| compound | space group | system | functional | remark | formation energy [eV per atom] | observed |
|---|---|---|---|---|---|---|
| BiSbSeTe2 | No. 6 | - | PBE+D3(BJ) | - | -0.22 | - |
| B6P | R-3m | - | r2SCAN | - | -0.33 | formation enthalpy = -129.7 kJ/mol (298 K, from white phosphorus; uncertainty up to 25 kcal/mol; assumed Debye temperature used, vapour equilibrium) |
| ScGe2SbSe5 | No. 156 | - | MACE-MPA-0 (machine-learned potential) | doubtful: it includes the strain energy of another functional's geometry | -0.62 | - |
| HfZrTi2Se8 | P2/m | sheet, 1 layer | LDA | doubtful: it includes the strain energy of another functional's geometry | -1.20 | - |
| Cu8O2SeS | F-43m | - | PBE | - | -0.19 | - |
| ScGa3N4 | No. 221 | - | PET-OMAD-S (machine-learned potential) | - | -0.59 | - |
| LiGeSi | No. 160 | - | PET-MAD-S 1.6 (machine-learned potential) | - | -0.09 | - |
| HfZr | No. 187 | - | PBEsol | doubtful: it includes the strain energy of another functional's geometry | 0.01 | - |